crystal, system, method, result
reactant complex of the gas-phase reaction HfCp2Cl2 + cyclo[OSiH2OSiH2] → Hf(OSiH2OSiH2(cyclo[CHCHCHCHCH]))CpCl2, singlet; second reactant: a molecular model of a siloxane ring of two Si; surface modeled: silica, ωB97X-D3(BJ), silicon–carbon distance for the bond that the reaction forms 4.16 angstrom; Mayer bond order of the Si–C bond formed in the reaction 0.00
first intermediate in the aqueous cleavage of the Si-C bond of Si(OH)2F-CH3 (a cluster model of a low-k organosilicate) by NH2O⁻, "3 further explicit waters, etchant at 1 mol/L, associative path; at this point: adduct", B3LYP-D4/C-PCM, silicon–carbon separation along the bond to the leaving group 1.875 angstrom
second transition state in the aqueous cleavage of the Si-C bond of SiF3-CH2CH2SiH3 (a cluster model of SiC or SiCO) by acid hydrolysis with H3O⁺, "3 further explicit waters, etchant at 1 mol/L, associative path; at this point: Si-O forms, Si-C breaks and 2 H transfers", B3LYP-D4/C-PCM, silicon–carbon separation along the bond to the leaving group 2.043 angstrom; unsigned wavenumber of the imaginary mode 1223 cm-1; Si-O distance (forming bond) 3.032 angstrom; ∠(incoming group···central atom–leaving group) 59 degrees
gas-phase ligand exchange between SiH(CH3)3 and SiH4 to form SiH2(CH3)2 and SiH3CH3, -, ωB97X-D3(BJ), reacting Si-C bond length in reactant 1 1.87 angstrom; BO_Mayer(Si–C) of the reacting bond in reactant 1 1.11; Hirshfeld atomic charge on silicon in reactant 1 0.36 e; second reactant's reacting Si–H bond length 1.48 angstrom; Mayer bond order of the second reactant's reacting silicon–hydrogen bond 0.96; Hirshfeld charge of the silicon atom in the second reactant 0.29 e
fourth transition state in the aqueous cleavage of the Si-C bond of Si(OH)F2-CH3 (a cluster model of a low-k organosilicate) by F⁻ with NH4⁺, "3 further explicit waters, etchant at 1 mol/L, its parts already together, associative path; at this point: Si-C breaks and H transfer", B3LYP-D4/C-PCM, silicon–carbon separation along the bond to the leaving group 2.177 angstrom; unsigned wavenumber of the imaginary mode 1503 cm-1
second intermediate in the aqueous cleavage of the Si-C bond of Si(OH)3-CH3 (a cluster model of a low-k organosilicate) by acid hydrolysis with H3O⁺, "6 further explicit waters, etchant at 1 mol/L, dissociative path; at this point: with the bond broken and nothing in its place", B3LYP-D4/C-PCM, silicon–carbon separation along the bond to the leaving group 3.141 angstrom
the transition state of the gas-phase ligand exchange Ir(CH2CHCH2)(CO)3 + SiH3N(CH3)2 → Ir(N(CH3)2)(CO)3 + SiH3CH2CHCH2, singlet path, ωB97X-D3(BJ), Si-C distance (forming bond) 2.25 angstrom; Mayer bond order of the developing silicon–carbon bond 0.54